crystal, system, method, ν_harm(¹⁵N) − ν_harm(¹⁴N) for isotopic substitution of the defect N [cm⁻¹]
cubic gallium phosphide, "N-vacancy pair (N(P)–V(P)), charge +1, C1 symmetry, local vibrational mode: the 3rd highest of 3", r2SCAN, -12.5